Calculated properties

* a-GeSe, reaction Ge-Ge + CH3OH → Ge-OCH3 + H-Ge of one molecule with one Ge-Ge bond, at one 2.52 Å bond picked for a low transition state and for a low product, with the attacked Ge bonded to 3 Se and 1 Ge, and the leaving Ge to 2 Se and 2 Ge at angles of 96°, 102° and 140° to the bond: r²SCAN+rVV10 (remark: barely checked against measurements; a learned potential made the glass; other bonds change too; probably about 0.2 eV too low, to judge by coupled cluster on molecules; a higher saddle may lie on the way) energy of the transition state with respect to the separated reactants (free molecule and glass) 1.22 eV, barrier height from the molecule's lowest-energy configuration adjacent to the bond 1.26 eV
* Si(100)-(2×1), with one Cl on each dimer atom, etch step (*Si)2(*SiCl)SiCl + Cl(g) → (*Si)(*SiCl)SiCl2 + *Si• (Cl• breaking the Si-Si back bond; biaxially strained by +2%), 1.23 nm² cell: HSE06-D3(BJ)//r²SCAN+rVV10 with a ωB97M-V cluster correction (remark: r2SCAN+rVV10 missed its lab check on barriers; a barrierless path may exist; semilocal DFT tends to lower or remove radicals' barriers; the saddle may be that of another motion; without the halogen atom's spin-orbit coupling) TS energy relative to separated reactants -0.07 eV